Formula & Symmetry & System & Method & Remark & Result \\
\hline
near-interface Si dangling bond (three N neighbours) with an extra H, Si$_{3}$N$_{4}$ on polar-face Al$_{0.25}$Ga$_{0.75}$N & - & amorphous Si$_{3}$N$_{4}$ on Al$_{0.25}$Ga$_{0.75}$N(000$\bar{1}$) (N face), interface no. 2, 1.0 Å from the interface into the Si$_{3}$N$_{4}$ & DFT-r2SCAN & one site in one model; this method missed its lab check & Si-H bond length, charge state 0 1.477 Å; harmonic Si-H stretch frequency at charge 0 2228 cm^-1; anharmonic Si-H stretch LVM frequency, charge state 0 2158 cm^-1; harmonic Si–deuterium stretch wavenumber, q = 0 1603 cm^-1; anharmonic Si-deuterium stretching vibrational frequency in the 0 charge state 1566 cm^-1 \\
zinc-blende gallium monophosphide & F$\bar{4}$3m, cubic & point defect $\mathrm{Pt_{Ga}}$, spin-polarized, total moment 2 μB at charge state +1 and 3 μB at charge state 0 & HISS & the spin is unsure; such values missed their lab check & Franck–Condon relaxation energy in charge state +1 after a vertical transition from charge state 0 0.15 eV; Huang–Rhys factor for lattice relaxation after the charge-state change 0 → +1, evaluated in charge state +1 6.9; effective phonon energy at charge +1, +1/0 configuration coordinate 19 meV; Franck–Condon relaxation energy in charge state 0 after a vertical transition from charge state +1 0.16 eV; Huang–Rhys factor for lattice relaxation after the charge-state change +1 → 0, evaluated in charge state 0 7.3; effective phonon energy at charge 0, +1/0 configuration coordinate 21 meV \\